DFT results

At the HSE06 level, monoclinic Y2CaTe4 in P2/m, #10 shows a high-frequency dielectric constant of 6.83, a lowest zone-centre optical mode frequency of 53 1/cm and a maximum phonon frequency ω_max at Γ (with NAC) of 216 1/cm. At the HSE06, on the structure from r²SCAN+U level, monoclinic Ta2MnZn2O8 in C2/c, #15 shows a high-frequency dielectric constant of 4.19. At the r²SCAN level, GaAlSb2 in R3m shows a high-frequency dielectric constant of 12.69, a lowest zone-centre optical mode frequency of 50 1/cm, a maximum phonon frequency ω_max at Γ (with NAC) of 329 1/cm and a largest principal static dielectric constant of 14.1. According to r²SCAN, orthorhombic silver thiophosphate in Pmn21, #31 has a high-frequency dielectric constant of 6.42, a lowest zone-centre optical mode frequency of 23 1/cm, a maximum phonon frequency ω_max at Γ (with NAC) of 542 1/cm and an average polar-mode frequency ⟨ω⟩ of 121 1/cm.